{"compound": "NiGdSb2", "space_group": "P4/nmm", "method": "r2SCAN", "electrons per atom (filled shells, Sb 5s)": 1.6, "band centre from the Fermi level (filled shells, Sb 5s) [eV]": -9.73, "electrons per atom (filled shells, Sb 5p)": 3.5, "band centre from the Fermi level (filled shells, Sb 5p) [eV]": -3.30}
{"compound": "TiIn2BaF8", "space_group": "P2/m", "method": "r2SCAN+U", "electrons per atom (filled shells, Ti 3d)": 1.7, "band centre from the valence band top (filled shells, Ti 3d) [eV]": -6.03, "electrons per atom (filled shells, F 2p)": 5.6, "band centre from the valence band top (filled shells, F 2p) [eV]": -4.66}
{"compound": "Pt3Fr2S4", "space_group": "Fmmm", "method": "r2SCAN+rVV10", "electrons per atom (filled shells, Pt 5d)": 8.7, "band centre from the valence band top (filled shells, Pt 5d) [eV]": -2.63, "electrons per atom (filled shells, S 3p)": 4.6, "band centre from the valence band top (filled shells, S 3p) [eV]": -3.64}
{"compound": "RhRuFeGe", "space_group": "F-43m", "method": "r2SCAN", "electrons per atom (filled shells, Ge 4s)": 1.3, "band centre from the Fermi level (filled shells, Ge 4s) [eV]": -10.59, "electrons per atom (filled shells, Ge 4p)": 2.9, "band centre from the Fermi level (filled shells, Ge 4p) [eV]": -5.26}